Simulation summary

interstitial O in a non-crystalline In-Ga-Zn mixed oxide (In:Ga:Zn = 1:1:2 by moles of metal), at a site where it rests at charge 0 as a peroxide ion, with O bonded to Ga at 1.89 Å, Ga at 1.97 Å, and O bonded to Zn at 2.10 Å, In at 2.14 Å by HSE06 (relaxed in HSE06) (remark: a learned potential made the glass; not checked against measurements, and a related check on crystals missed; one site in one model) → (1-/0) thermodynamic transition level below the conduction band edge 0.78 eV, (1-/0) thermodynamic transition level above the valence band edge 1.86 eV
lone Pb atom on free-standing defective graphene with a two-atom vacancy by rev-vdW-DF2 on r2SCAN+rVV10 geometries (remark: not checked against measurements; the highest hop lies on one face, not in the crossing; leaving the opening costs more) → barrier to cross the sheet from its most stable binding site 1.07 eV
P at the Cu(111)/3C-SiC(111) coincidence interface with Si-terminated SiC, one solute atom per 0.72 nm², matched at 13:9 surface cells, rotated by 13.9°, SiC strained by -1.4% and -1.4% by DFT (r2SCAN) (remark: not checked against measurements; an idealized interface, with no sites tried inside the SiC; the conductor would break within itself first; includes a transfer of charge that parted faces wouldn't have) → fracture-surface segregation energy of a solute from a substitutional site in bulk Cu to the SiC fracture surface, negative if bound -2.31 eV
the aqueous equilibrium [MoF6(H2O)] + F⁻ ⇌ [MoF7]⁻ + H2O by PBE0-D3(BJ)/SMD//B3LYP-D4 with 12 explicit outer waters (remark: the same calculation in ωB97M-V/SMD missed its lab check; the method's mean absolute error on like measurements is 2.2 log units) → log₁₀ K_bind (25 °C) 3.6